Simulation summary

| Formula | Symmetry | System | Theory | Remark | Result |
|---|---|---|---|---|---|
| cubic BN (F-43m) doped with Ge on 3.12% of the B sites (2.7×10²¹ cm⁻³) | - | neutral dopants on a regular lattice, r2SCAN cell of the dopant-free crystal, SOC off | LAK on r2SCAN geometries | not checked against measurements | Fermi energy measured from the bottom of the conduction band 0.718 eV |
| amorphous In-Zn oxide (In:Zn = 2:1) | - | O atom (bonded to 3 In and 1 Zn; 3.92 Å from the defect) at an O vacancy holding two H (charge 0; as two H on metals; the missing O was bonded to 4 In; nearest metals In at 2.1 Å, In at 2.3 Å, In at 2.4 Å, In at 2.8 Å and Zn at 3.7 Å) | DFT-r2SCAN | not checked against measurements; a learned potential made the glass; with the core hole its sign may differ | initial-state O 1s core-level binding energy shift relative to the O average in the defect-free film -0.41 eV; initial-state oxygen 1s core-electron binding energy minus that of the same atom without the defect 0.09 eV |
| single Cr atom adsorbed at an A-type, square-microfaceted step of Co(0001) | - | - | transition-state theory on RPBE | the same calculation in r2SCAN+rVV10 missed its lab check on barriers; functionals disagree on its spin | step-edge diffusion hop rate per path along the lower side of the step at 25 °C 8.5e+07 s⁻¹; step-edge diffusion hop rate per path along the lower side of the step at 100 °C 7.1e+08 s⁻¹; step-edge diffusion hop rate per path along the lower side of the step at 250 °C 8e+09 s⁻¹; step-edge diffusion hop rate per path along the lower side of the step at 400 °C 3.1e+10 s⁻¹ |
| hydroxylated m-HfO2(-111) surface (OH coverage: 2.3 nm⁻² terminal, 2.3 nm⁻² bridging) | - | band of the antisymmetric Hf-O stretch of O bonded to three Hf and Mo (mixed with the antisymmetric Mo-F stretch of F bonded to Hf and Mo; the lower in wavenumber of 2 such; one mode per cell) at the reacting site after the step O-H* + MoF6 → O-MoF5* + HF, in-plane cell area of 1.3 nm² | DFT-PBEsol | not checked against measurements; other bonds also changed, which the equation doesn't show; the product may have lower forms; less sure, as it couples to atoms that were held; rough, from few k-points | sum of the two in-plane components of the infrared intensity per cell 77 km/mol |
| N on O's site near the interface of amorphous SiO2 on amorphous InGaZnO4 | - | 6.5 Å into the amorphous InGaZnO4 from interface 1, at a site bonded to 1 Ga + 1 In + 1 Zn, Fermi level at the VBM of amorphous InGaZnO4, against N2 molecules and O2 molecules | DFT-HSE06 | one site in one model; includes a wider rearrangement of the stack; a lower state of another sort isn't counted; not converged with the cell's size; an unsure charge correction; not checked against measurements | E_form(q = +5) -6.59 eV |
| amorphous Ga-Zn oxide (Ga:Zn = 2:1) | - | O atom (bonded to 3 Ga; 2.82 Å from the defect) at an O vacancy holding one H (charge +1; as H on metal; the missing O was bonded to 2 Ga and 1 Zn; nearest metals Ga at 1.7 Å, Zn at 2.0 Å, Ga at 2.5 Å, Zn at 2.9 Å and Ga at 3.1 Å) | DFT-r2SCAN | not checked against measurements; a learned potential made the glass; includes a lasting rearrangement of the glass; without the cell's charged background, about 0.2 eV higher per unit of positive charge; with the core hole its sign may differ | initial-state O 1s core-level binding energy shift relative to the O average in the defect-free film -0.03 eV; initial-state oxygen 1s core-electron binding energy minus that of the same atom without the defect -0.13 eV |
| aluminium nitride (AlN) | - | (Hf(Al) + V(N)) complex, charge -1, spin 1/2, about C1 symmetry, nucleus: Al with 4 N at 1.87 to 1.90 Å, 3.32 Å from the atom with the most spin | r2SCAN on HSE06 geometries | the isotropic part lacks core polarization | isotropic component of the aluminum-27 hyperfine interaction 8.82 MHz; axial part b of the aluminum-27 hyperfine interaction (A∥ = A_iso + 2b) 0.66 MHz |
| hexagonal vanadium(III) nitride (VN) | P-6m2 | Os(V) | PBEsol on r2SCAN geometries | not checked against measurements | heat of solution of osmium (references: bulk Os and bulk V) 3.68 eV |